First-principles data

* low-density amorphous InGaZnO₄ (5.24 g/cm³), O atom (bonded to 2 Ga and 1 Zn at 1.85 to 1.99 Å), defect-free, quenched sample 8: HSE06 on r²SCAN geometries (remark: such values missed their lab check; a learned potential made the glass) C_Q(¹⁷O) 4.08 MHz
* ditantalum silicide (#140), substitutional Cl (Cl_Ta) in the off-centre configuration: RPBE + defect scattering theory (remark: not checked against measurements; spin-orbit coupling would change it) isotropic average of the dilute-limit defect resistivity per at.% 66.4 μΩ cm per at.%